According to harmonic transition-state theory on optB88-vdW//rev-vdW-DF2, the reaction AlH2(hfac)* → AlH(hfac)* + H* on Ru(0001) (hfac: hexafluoroacetylacetonate) (remark: the same calculation in rev-vdW-DF2 missed its lab check on barriers) has a base-10 logarithm of the forward reaction rate constant in s⁻¹ at 200 °C of 12.8, a base-10 logarithm of the forward reaction rate constant in s⁻¹ at 300 °C of 12.8, a base-10 logarithm of the forward reaction rate constant in s⁻¹ at 400 °C of 12.8, a log10 of the reverse rate constant in s⁻¹ at 300 °C, per site at unit coverages of 11.7 and a log10 of the reaction probability per gas-surface collision at 300 °C of 0.0.
At the r²SCAN+rVV10 level, the etch step (*Si)SiCl3 + Cl(g) → *Si• + SiCl4(g) (Cl• breaking the last Si-Si back bond; once the site has reacted with 2 Cl2; Ge in place of one of the site's Si neighbours) on mono-Cl-terminated Si(100)-(2×1) (one Cl bonded to each dimer atom) (1.18 nm² surface cell) (remark: includes the strain of a crowded layer) shows a zero-point correction to the activation barrier from the adsorbed state of -0.01 eV.